First-principles data

MS-PBEl gives the neutral S vacancy (site 1 of 4) in trigonal Sn4GeS4Se6 in #156 (45-atom supercell, elemental reference states) (remark: doubtful: it includes the strain energy of another functional's geometry) an energy of formation of -0.68 eV.

r2SCAN predicts that the neutral La vacancy (next to 8 Ge and 8 Pd) in tetragonal La2Pd4Ge3As in #99 (30-atom supercell, elemental reference states) has an energy of formation of 4.76 eV.